## bare TiN(100) versus amorphous SiO2 with 4.1 OH per nm², initial uptake of WCl5 after the inhibitor (dimethylamino)trimethylsilane (100 Pa; a full layer wherever it stays), precursor at 10 Pa
transition-state theory on rev-vdW-DF2//r²SCAN+rVV10 (no better than guessing on published processes) results
remark: this method missed its lab check on sticking probabilities; first steps on ideal surfaces, not a film's selectivity; one patch of a glass that a learned potential made; the slab has a lower form; this approach missed its lab check on selectivity
log₁₀ of the uptake selectivity ratio, TiN(100) over SiO2, at 250 °C: 19.2